Formula  Symmetry  Case  Theory  Remark  Energy of formation [eV/atom]
Pd₂SeS₃  Pc  atomically thin sheet, thickness 1 layer  DFT-LDA  doubtful: it includes the strain energy of another functional's geometry  -0.32